BaSrScTaO₆ (#216) / DFT-PBEsol / a: 8.143 angstrom
Na3CoO3 (I-43m), Sn substituting for Co, 1 in 4 / DFT-PBE / a: 9.612 angstrom / avg. dopant–NN distance (3 neighbors): 2.023 angstrom / per-atom volume change ΔV/V0: 0.127 %
EuPb₃Te₄ (#221) / DFT-PBE / a: 6.575 angstrom
NiZnS₄ (#14) / DFT (r2SCAN) / a: 5.693 angstrom / lattice constant b: 5.781 angstrom / c-axis lattice parameter: 5.856 angstrom / theoretical density: 4.348 g/cm^3 / average nearest-neighbour interatomic distance: 2.172 angstrom / lattice parameter β (conventional cell): 90.38 degrees